Compound; Case; Method; Remark; log10 of the net rate per site in s⁻¹ at 150 °C, for this reaction in the absence of competing ones; log10 of the net rate per site in s⁻¹ at 250 °C, for this reaction in the absence of competing ones; log10 of the net rate per site in s⁻¹ at 350 °C, for this reaction in the absence of competing ones; log10 of the net rate per site in s⁻¹ at 450 °C, for this reaction in the absence of competing ones
amorphous SiO2 with 4.1 OH per nm²; "reaction SiMe(NMe2)3 → SiC7H21N3(H)* (in which the surface's O-H bond parts, with what it took from the surface in brackets; SiMe(NMe2)3 = tris(dimethylamino)(methyl)silane), 1.45 nm² cell, gas at 10 Pa"; transition-state theory on rev-vdW-DF2//r²SCAN+rVV10; "this method missed its lab check on sticking probabilities; one patch of a glass that a learned potential made; the adsorbed and transition states count from slightly different forms of the surface; the product can fall back, so it assumes a further step that takes 1 s; the reference surface relaxed to a lower form; the slab has a lower form"; -0.4; -3.3; -5.2; -6.6